Simulation summary

PBEsol predicts that neutral Va$_\text{Co}$ in V$_6$MnCo (space group P4/mmm) (calculated in a cell of 32 atoms) has a mean density of states in a window of roughly ±0.4 eV centred on E$_F$ of 1.029 states/eV per atom.
r²SCAN predicts that Ba$_2$MgZnGe$_2$ (space group C2/m) has a mean interatomic distance between zinc and its 3 nearest neighbouring atoms of 2.604 Å and a mean interatomic distance between magnesium and its 3 nearest neighbouring atoms of 2.687 Å.
LDA gives a (110)-oriented PtNiCu$_3$ surface (space group Imm2) (film thickness 8.4 Å) (remark: doubtful: it includes the strain energy of another functional's geometry) a surface energy of 1.87 J/m².
r²SCAN gives a (100)-oriented MgZr$_2$Sn surface (space group I4/mmm) (film thickness 6.5 Å) a surface energy of 1.39 J/m².